Computed values

1. Al1 Au1 (I4/mcm, No. 140): WC density of states within about 0.4 eV of the Fermi level 0.262 states/eV per atom